formula	case	functional	remark	total reaction energy per atom removed [eV]
6-fold site of α-AlF3(01-12)	reaction Al* + 3 F* + 2 CH3SH(g) → Al vacancy + AlF(SCH3)2(g) + 2 HF(g) at a top Al atom (originally bonded to 6 F), cell area 1.92 nm²	r²SCAN+rVV10	this method missed its lab check on which materials etch	7.25
(100) surface of HfF4 with one extra HfF4 unit	reaction Hf* + 4 F* + 3 H2(g) → HfH3F(g) + 3 HF(g) at the added Hf atom (originally bonded to 6 F), cell area 1.52 nm²	rev-vdW-DF2//r²SCAN+rVV10	r2SCAN+rVV10 missed its lab check on which materials etch	8.21
(10-10) facet of LaCl3	reaction La* + 3 Cl* + 3 Htfac(g) → La vacancy + La(tfac)3(g) + 3 HCl(g) (tfac = trifluoroacetylacetonate) at a top La atom (originally bonded to 8 Cl), cell area 1.96 nm²	rev-vdW-DF2//r²SCAN+rVV10	r2SCAN+rVV10 missed its lab check on which materials etch	3.52
(10-14) facet of MnCl2	reaction Mn* + 2 Cl* + 2 NMe3(g) → Mn vacancy + MnCl2(NMe3)2(g) at a top Mn atom (originally bonded to 5 Cl), cell area 1.58 nm²	ωB97M-V//r²SCAN+rVV10	not checked against measurements	0.67
amorphous ZrF4	reaction Zr* + 4 F* + 2 pyridine(g) → Zr vacancy + ZrF4(py)2(g) (py = pyridine) at a top Zr atom (originally bonded to 6 F), cell area 1.39 nm²	r²SCAN+rVV10	not checked against measurements; one site of one small amorphous model	0.82
(001) facet of SnF4	reaction Sn* + 4 F* + 4 HI(g) → Sn vacancy + SnI4(g) + 4 HF(g) at a top Sn atom (originally bonded to 6 F), cell area 1.65 nm²	rev-vdW-DF2//r²SCAN+rVV10	r2SCAN+rVV10 missed its lab check on which materials etch	0.72
(111) facet of SrF2	reaction Sr* + 2 F* + 2 Hdmae(g) → Sr vacancy + Sr(dmae)2(g) + 2 HF(g) (dmae = 2-dimethylaminoethoxide) at a top Sr atom (originally bonded to 7 F), cell area 1.29 nm²	ωB97M-V//r²SCAN+rVV10	r2SCAN+rVV10 missed its lab check on which materials etch	7.49
(001) facet of CuCl2	reaction Cu* + 2 Cl* + 2 NH3(g) → Cu vacancy + Cu(NH2)2(g) + 2 HCl(g) at a top Cu atom (originally bonded to 4 Cl), cell area 1.67 nm²	rev-vdW-DF2//r²SCAN+rVV10	r2SCAN+rVV10 missed its lab check on which materials etch; a lower magnetic state may exist; its electronic state is in doubt	4.11
fluorinated (-111) surface of monoclinic ZrO2 with 18.0 F atoms per nm²	reaction Zr* + 4 F* + N2H4(g) → Zr vacancy + ZrF4(N2H4)(g) at a top Zr atom (originally bonded to 6 F; already out on the surface, 6.4 Å from its lattice site), on a reconstructed surface, cell area 1.33 nm²	HSE06-D3(BJ)//r²SCAN+rVV10	not checked against measurements; the surface has many rebuilt forms, and lower ones may exist; the surface is metastable, as it has a lower form	1.43
(100) facet of HfF4	reaction Hf* + 4 F* + en(g) → Hf vacancy + HfF4(en)(g) (en = ethylenediamine) at a top Hf atom (originally bonded to 6 F), cell area 1.52 nm²	ωB97M-V//r²SCAN+rVV10	not checked against measurements	1.65
fluorinated (0001)-oriented alpha-phase Al2O3, fluorine areal density 10.2×10¹⁴ cm⁻²	reaction Al* + 3 F* + 3 H(Me2amd)(g) → Al vacancy + Al(Me2amd)3(g) + 3 HF(g) (Me2amd = N,N'-dimethylacetamidinate) at a top Al atom (originally bonded to 3 F and 3 O), on a reconstructed surface, cell area 1.37 nm²	RPBE//r²SCAN+rVV10	r2SCAN+rVV10 missed its lab check on which materials etch; the surface has many rebuilt forms, and lower ones may exist	4.33
amorphous HfOF2	reaction Hf* + 4 F* + NH3(g) → Hf vacancy + HfF4(NH3)(g) at a top Hf atom (originally bonded to 6 F), cell area 1.39 nm²	HSE06-D3(BJ)//r²SCAN+rVV10	not checked against measurements; one site of one small amorphous model	1.49
ScF3(100) surface at its five-coordinated site	reaction Sc* + 3 F* + 2 Htfac(g) → Sc vacancy + ScF(tfac)2(g) + 2 HF(g) (tfac = trifluoroacetylacetonate) at a top Sc atom (originally bonded to 5 F), cell area 1.62 nm²	rev-vdW-DF2//r²SCAN+rVV10	r2SCAN+rVV10 missed its lab check on which materials etch; includes a rearrangement of the surface; the vacancy's form may be peculiar to r2SCAN+rVV10	4.05
bare bixbyite Y2O3(111)	reaction Y* + 3 HCl(g) + THF(g) → Y vacancy holding 3 H + YCl3(THF)(g) at a top Y atom (originally bonded to 5 O), 1.94 nm² cell	r²SCAN+rVV10	not checked against measurements	-1.79
(110) facet of ZnF2	reaction Zn* + 2 F* + NMe3(g) → Zn vacancy + ZnF2(NMe3)(g) at a top Zn atom (originally bonded to 5 F), cell area 1.65 nm²	ωB97M-V//r²SCAN+rVV10	not checked against measurements	2.76
(111)-oriented bixbyite Sc2O3 with a clean surface	reaction Sc* + 3 Hhfac(g) → Sc vacancy holding 3 H + Sc(hfac)3(g) at a top Sc atom (originally bonded to 5 O), cell area 1.67 nm²	rev-vdW-DF2//r²SCAN+rVV10	r2SCAN+rVV10 missed its lab check on which materials etch; the last uptake includes an O atom's return to its site	-1.64